Calculations on Al2PAs (R3m) (+3% biaxial strain in the (0001) plane, other dimensions held) with PET-OMat-S (machine-learned potential) yield an E_strain of 21.57 meV atom⁻¹ and a mean in-plane stress σ∥ (positive = tensile) of 4.870 GPa.